First-principles data

## amorphous InGaZnO4 of low density (5.53 g/cm³), O atom (neighbours Zn at 1.89 Å (which has 4 O), Zn at 1.91 Å (4 O), In at 2.13 Å (6 O)), defect-free, quenched sample 8, 1 eV broadening, energy scale calibrated to ZnO's measured peak
r²SCAN with a full core hole results
remark: such values missed their lab check; a learned potential made the glass
onset of the O K-edge absorption (where the cross-section reaches 0.25 Mb): 531.37 eV
centroid of the O K-edge absorption (over 528 to 548 eV): 538.14 eV
peak energy of the O K-edge absorption (1st of 3 peaks): 533.5 eV
peak energy of the O K-edge absorption (2nd of 3 peaks): 535.9 eV
peak energy of the O K-edge absorption (3rd of 3 peaks): 538.6 eV

## a-Ga-Zn-O (cation ratio Ga:Zn = 5:1), O atom (neighbours Ga at 1.80 Å (which has 4 O), Ga at 1.92 Å (6 O), Zn at 1.95 Å (4 O)), defect-free, melt-quenched sample 7, broadened by 1 eV, energy scale aligned to the experimental peak of ZnO
r²SCAN with a full core hole results
remark: such values missed their lab check; a learned potential made the glass
onset of the O K-edge absorption (where the cross-section reaches 0.25 Mb): 532.58 eV
centroid of the O K-edge absorption (over 528 to 548 eV): 539.03 eV
peak energy of the O K-edge absorption (1st of 3 peaks): 535.5 eV
peak energy of the O K-edge absorption (2nd of 3 peaks): 538.4 eV
peak energy of the O K-edge absorption (3rd of 3 peaks): 545.2 eV

## a-Ga-Zn-O (cation ratio Ga:Zn = 2:1), O atom (neighbours Ga at 1.83 Å (which has 4 O), Ga at 1.86 Å (4 O), Ga at 1.89 Å (4 O)), defect-free, melt-quenched sample 2, broadened by 1 eV, energy scale aligned to the experimental peak of ZnO
r²SCAN with half a core hole results
remark: such values missed their lab check; a learned potential made the glass
onset of the O K-edge absorption (where the cross-section reaches 0.25 Mb): 533.35 eV
centroid of the O K-edge absorption (over 528 to 548 eV): 539.60 eV
peak energy of the O K-edge absorption (the only peak): 537.5 eV